Computed values

crystal  symmetry  case  method  remark  result
AgCo  P-6m2, No. 187  -  DFT-PBE  -  average Fermi velocity 3.470 10⁵ m/s; spin polarization ratio near the Fermi energy -69.47 %; largest on-site spin moment 1.787 μ_B
L12 Au3Pd  Pm-3m, No. 221  -  r²SCAN+rVV10  -  average Fermi velocity 9.108 10⁵ m/s
B1 zinc monoselenide  -  -  SCAN  -  average Fermi velocity 4.534 10⁵ m/s
ZrN  P63/mmc  +1.5% biaxial strain in the (10-10) plane  revPBE  doubtful  average Fermi velocity 4.489 10⁵ m/s